Computed values

Si-F cleavage by NH3(aq) in SiF3-F, associative pathway, 3 additional explicit waters, etchant concentration 1 mol/L / LC-ωPBE-D3(BJ)/SMD//B3LYP-D4 (remark: this method missed its lab check; the change with temperature is unreliable) / log10 of the Eyring rate per bond in s⁻¹ (80 °C, 1 mol/L of etchant) 1.5
Si–O bond scission by the F⁻ ion in water for the SiH3–OSiH3 cluster model of hydrogen silsesquioxane (HSQ), associative pathway, 3 additional explicit waters, etchant concentration 1 mol/L / LC-ωPBE-D3(BJ)/SMD//B3LYP-D4 (remark: this method missed its lab check; the change with temperature is unreliable; rough, as its top isn't a saddle) / log10 of the Eyring rate per bond in s⁻¹ (80 °C, 1 mol/L of etchant) 0.2
aqueous silicon nitride etch step in which water breaks the Si-N bond of the model cluster Si(OH)3-N(SiH3)2 with the help of ethylene diamine, associative pathway, 3 additional explicit waters, etchant concentration 1 mol/L / PBE0-D3(BJ)/SMD//B3LYP-D4 (remark: this method missed its lab check; the change with temperature is unreliable; ωB97M-V's Si-N barriers are far below those from measured etch rates) / log10 of the Eyring rate per bond in s⁻¹ (80 °C, 1 mol/L of etchant) 2.3
the aqueous cleavage of the Si-O bond of Si(OH)2(O⁻)-OSiH3 (a cluster model of SiO2 in an alkali) by water (helped by H3PO4), 3 further explicit waters, etchant at 1 mol/L, associative path / LC-ωPBE-D3(BJ)/SMD//B3LYP-D4 (remark: this method missed its lab check; the change with temperature is unreliable) / log10 of the Eyring rate per bond in s⁻¹ (80 °C, 1 mol/L of etchant) 4.2 / log10 of the Eyring rate per bond in s⁻¹ (160 °C, 1 mol/L of etchant) 5.8
aqueous oxidation of the Si-H bond of Si(SiH3)(NH2)(OH)-H (a cluster model of silicon with nitrogen) by HO2⁻, 3 extra explicit H2O, [etchant] = 1 M, multistep oxidation pathway / ωB97M-V/C-PCM//B3LYP-D4 (remark: this method missed its lab check; the change with temperature is unreliable; probably overstates the barrier, as another protonated group would leave first; probably too high, as this functional overestimates saddles with a long O-O bond) / log10 of the Eyring rate per bond in s⁻¹ (80 °C, 1 mol/L of etchant) 4.9
Si–N bond cleavage by F⁻ in the silicon nitride cluster model Si(NHSiH3)2(NH2)-NHSiH3 in aqueous solution, associative pathway, 3 additional explicit waters, etchant concentration 1 mol/L / PBE0-D3(BJ)/SMD//B3LYP-D4 (remark: this method missed its lab check; the change with temperature is unreliable; ωB97M-V's Si-N barriers are far below those from measured etch rates) / log10 of the Eyring rate per bond in s⁻¹ (80 °C, 1 mol/L of etchant) -1.2
the aqueous cleavage of the Sc-O bond of Sc(OH)2(H2O)-OSc(OH)2(H2O) (a cluster model of Sc2O3) by HF2⁻, 3 further explicit waters, etchant at 1 mol/L, a path on which the metal first binds the new group / PBE0-D3(BJ)/SMD//B3LYP-D4 (remark: this method missed its lab check; the change with temperature is unreliable; the metal has fewer neighbors than in many solids, so may react far more easily than its film; the metal may hold too few waters; ωB97M-V's barriers on metals are below measured ones; forms with a further bridge, which can be much lower, were left out) / log10 of the Eyring rate per bond in s⁻¹ (80 °C, 1 mol/L of etchant) 5.8
silicon–hydrogen bond cleavage by the OH⁻ ion in water for silicon modeled as a SiH(SiH3)2-H cluster, associative pathway, 4 additional explicit waters, etchant concentration 1 mol/L / PBE0-D3(BJ)/SMD//B3LYP-D4 (remark: this method missed its lab check; the change with temperature is unreliable) / log10 of the Eyring rate per bond in s⁻¹ (80 °C, 1 mol/L of etchant) 1.6
aqueous Sn(OH)3-OSn(OH)3 + F⁻ reaction (Sn–O cleavage, SnO2 cluster model), 1 further explicit water, etchant at 1 mol/L, a path on which the metal first binds the new group / r2SCAN-D4/SMD//B3LYP-D4 (remark: this method missed its lab check; the change with temperature is unreliable; the metal has fewer neighbors than in many solids, so may react far more easily than its film; the metal may hold too few waters; with so few waters the separated reactants lie too high, so the etchant seems too reactive; ωB97M-V's barriers on metals are below measured ones; forms with a further bridge, which can be much lower, were left out) / log10 of the Eyring rate per bond in s⁻¹ (80 °C, 1 mol/L of etchant) 3.1
the aqueous cleavage of the Si-N bond of Si(OH)3-NHSiH3 (a cluster model of silicon nitride) by F⁻, 3 further explicit waters, etchant at 1 mol/L, associative path / LC-ωPBE-D3(BJ)/SMD//B3LYP-D4 (remark: this method missed its lab check; the change with temperature is unreliable; ωB97M-V's Si-N barriers are far below those from measured etch rates) / log10 of the Eyring rate per bond in s⁻¹ (80 °C, 1 mol/L of etchant) 0.8
aqueous Si(OH)2F-OSi(OH)3 + F⁻ reaction (Si–O cleavage, SiO2 cluster model), associative pathway, 3 additional explicit waters, etchant concentration 1 mol/L / PBE0-D3(BJ)/SMD//B3LYP-D4 (remark: this method missed its lab check; the change with temperature is unreliable) / log10 of the Eyring rate per bond in s⁻¹ (80 °C, 1 mol/L of etchant) 2.8
aqueous-phase reaction of NH2O⁻ with GeH2(GeH3)-GeH3 (Ge cluster model) that breaks the Ge-Ge bond, with 3 extra water molecules treated explicitly, 1 mol L⁻¹ etchant, direct pathway involving no adduct / PBE0-D3(BJ)/SMD//B3LYP-D4 (remark: this method missed its lab check; the change with temperature is unreliable; ωB97M-V's barriers for Ge and SiGe are far above those from measured etch rates) / log10 of the Eyring rate per bond in s⁻¹ (80 °C, 1 mol/L of etchant) -6.5
the aqueous cleavage of the Si-F bond of Si(OH)2F-F by OH⁻, 3 further explicit waters, etchant at 1 mol/L, associative path / r2SCAN-D4/SMD//B3LYP-D4 (remark: this method missed its lab check; the change with temperature is unreliable) / log10 of the Eyring rate per bond in s⁻¹ (80 °C, 1 mol/L of etchant) 5.3
In–Sb oxidation by H2O2(aq) in InSb modeled as the In(OH)2(H2O)-SbH2 cluster, 3 extra explicit H2O, [etchant] = 1 M, multistep oxidation pathway / LC-ωPBE-D3(BJ)/SMD//B3LYP-D4 (remark: this method missed its lab check; the change with temperature is unreliable; the metal has fewer neighbors than in many solids, so may react far more easily than its film; the metal may hold too few waters; ωB97M-V's barriers on metals are below measured ones) / log10 of the Eyring rate per bond in s⁻¹ (80 °C, 1 mol/L of etchant) -9.6
the aqueous cleavage of the Si-C bond of Si(OH)3-CH2Cl (a cluster model of a low-k film, as made or after a plasma) by OH⁻, 3 further explicit waters, etchant at 1 mol/L, associative path / r2SCAN-D4/SMD//B3LYP-D4 (remark: this method missed its lab check; the change with temperature is unreliable) / log10 of the Eyring rate per bond in s⁻¹ (80 °C, 1 mol/L of etchant) -1.7
aqueous cleavage of the Si-O bond of Si(CH3)-O at a corner of the cage Si4O6, whose other corners bear H (a cluster model of a low-k organosilicate) by HF with H3O⁺, associative route in 1 M pre-associated etchant with 3 extra explicit solvent waters / LC-ωPBE-D3(BJ)/SMD//B3LYP-D4 (remark: this method missed its lab check; the change with temperature is unreliable) / log10 of the Eyring rate per bond in s⁻¹ (80 °C, 1 mol/L of preassociated etchant) 0.0
H2SO4-assisted hydrolysis of the Si–N bond in the silicon nitride cluster model SiF3-NHSiH3 in aqueous solution, associative route in 1 M pre-associated etchant with 3 extra explicit solvent waters / r2SCAN-D4/SMD//B3LYP-D4 (remark: this method missed its lab check; the change with temperature is unreliable; rough, as its top isn't a saddle; ωB97M-V's Si-N barriers are far below those from measured etch rates) / log10 of the Eyring rate per bond in s⁻¹ (80 °C, 1 mol/L of preassociated etchant) 5.0 / log10 of the Eyring rate per bond in s⁻¹ (160 °C, 1 mol/L of preassociated etchant) 4.8
splitting of the silicon model compound Si(SiH3)2(OH)-SiH3 at the Si-Si bond by HF in water, no further explicit waters, etchant at 1 mol/L, direct path with no adduct / LC-ωPBE-D3(BJ)/SMD//B3LYP-D4 (remark: this method missed its lab check; the change with temperature is unreliable) / log10 of the Eyring rate per bond in s⁻¹ (80 °C, 1 mol/L of etchant) -12.6
Si(NHSiH3)2(OH)-OSiH3 + OH⁻ reaction in water (Si–O cleavage, silicon oxynitride cluster model), associative pathway, 3 additional explicit waters, etchant concentration 1 mol/L / PBE0-D3(BJ)/SMD//B3LYP-D4 (remark: this method missed its lab check; the change with temperature is unreliable) / log10 of the Eyring rate per bond in s⁻¹ (80 °C, 1 mol/L of etchant) 4.8
Ga–P oxidation by H2O2(aq) in GaP modeled as the Ga(OH)2(H2O)-PH2 cluster, 3 extra explicit H2O, [etchant] = 1 M, multistep oxidation pathway / DLPNO-CCSD(T)/CBS//B3LYP-D4 plus ωB97M-V/SMD solvation (remark: this method missed its lab check; the change with temperature is unreliable; the metal has fewer neighbors than in many solids, so may react far more easily than its film; the metal may hold too few waters; ωB97M-V's barriers on metals are below measured ones) / log10 of the Eyring rate per bond in s⁻¹ (80 °C, 1 mol/L of etchant) -3.3
wet-etch step in which aqueous HF2⁻ breaks the Al-O bond of the Al2O3 cluster model AlF2(H2O)-OAl(OH)2(H2O), 3 additional explicit water molecules, 1 M etchant, pathway in which the metal first binds the incoming group / LC-ωPBE-D3(BJ)/SMD//B3LYP-D4 (remark: this method missed its lab check; the change with temperature is unreliable; the metal has fewer neighbors than in many solids, so may react far more easily than its film; the metal may hold too few waters; ωB97M-V's barriers on metals are below measured ones; forms with a further bridge, which can be much lower, were left out) / log10 of the Eyring rate per bond in s⁻¹ (80 °C, 1 mol/L of etchant) 8.1
aqueous cleavage of the Ti-N bond of Ti(NH2)3-NHTi(NH2)3 (a cluster model of a nitrogen-rich nitride of Ti) by water, hydrolysis in pure H₂O, 3 explicit waters in addition to the reactants / LC-ωPBE-D3(BJ)/SMD//B3LYP-D4 (remark: this method missed its lab check; the change with temperature is unreliable; the metal has fewer neighbors than in many solids, so may react far more easily than its film; the metal may hold too few waters; ωB97M-V's barriers on metals are below measured ones; forms with a further bridge, which can be much lower, were left out) / log10 of the Eyring rate per bond in s⁻¹ (80 °C, in pure water) 8.1 / log10 of the Eyring rate per bond in s⁻¹ (160 °C, in pure water) 9.0
the aqueous cleavage of the Si-O bond of Si(OH)3-OSiH3 (a cluster model of SiO2) by HF with H3O⁺, 3 further explicit waters, etchant at 1 mol/L, its parts already together, associative path / LC-ωPBE-D3(BJ)/SMD//B3LYP-D4 (remark: this method missed its lab check; the change with temperature is unreliable) / log10 of the Eyring rate per bond in s⁻¹ (80 °C, 1 mol/L of preassociated etchant) 1.2
aqueous cleavage of the Al-N bond of [Al(OH)3-NH2]⁻ (a cluster model of AlN in an alkali) by acid hydrolysis with H3O⁺, 3 extra explicit H2O, [etchant] = 1 M, hydrolysis pathway / r2SCAN-D4/SMD//B3LYP-D4 (remark: this method missed its lab check; the change with temperature is unreliable; the metal has fewer neighbors than in many solids, so may react far more easily than its film; the metal may hold too few waters; ωB97M-V's barriers on metals are below measured ones) / log10 of the Eyring rate per bond in s⁻¹ (80 °C, 1 mol/L of etchant) 8.6 / log10 of the Eyring rate per bond in s⁻¹ (160 °C, 1 mol/L of etchant) 9.7